First-principles data

Formula	System	Theory	Remark	Isotropic hyperfine coupling constant A_iso of the 77Se nucleus with the most spin density, charge state +1 [MHz]
V_O + Se near the interface of a-SiO2 on a-InGaZnO4 (model 2)	0.5 Å deep in a-InGaZnO4, measured from interface 1	HSE06	one site in one model; this method missed its lab check	35.4